First-principles data

We ran r2SCAN+D3(BJ)+SOC on NaAgZnSnS4 (I-4) and found that its mixing energy relative to Ag₂ZnSnS₄ and Na₂ZnSnS₄ in the I4̄2m structure is 0.280 meV atom⁻¹.